| Crystal | System | Theory | Remark | Lowest formation energy plus long-range migration barrier (charge +1) [eV] |
|---|---|---|---|---|
| H_i in a-In-Ga-Zn-O (In:Ga:Zn = 5:1:3) | N = 168 atoms, sample 2, EF − E_CBM = 0, with respect to ½H₂ | HSE06 (relaxed in HSE06) | a learned potential made the glass; the activation energy is too high, to judge by measurements | -0.06 |
| interstitial H in amorphous InGaZnO4 (cooled at 3 K/ps) | mean over samples, Fermi level at the conduction band minimum, against ½H2 | r²SCAN | a learned potential made the glass; the activation energy is too high, to judge by measurements | 0.09 |
| H interstitial in amorphous In-W-O (In:W = 5:1) | N = 165 atoms, sample 2, EF − E_CBM = 0, with respect to ½H₂ | HISS | a learned potential made the glass; the activation energy is too high, to judge by measurements on In-Ga-Zn oxides | 0.95 |
| H interstitial in amorphous Sn-Zn-O (Sn:Zn = 1:2) | N = 154 atoms, sample 6, EF − E_CBM = 0, with respect to ½H₂ | r²SCAN | a learned potential made the glass; the activation energy is too high, to judge by measurements on In-Ga-Zn oxides | 0.07 |
| H_i in a-In-Ga-Zn-O (In:Ga:Zn = 10:1:1) | N = 177 atoms, sample 2, EF − E_CBM = 0, with respect to ½H₂ | HSE06 (relaxed in HSE06) | a learned potential made the glass; the activation energy is too high, to judge by measurements | -0.27 |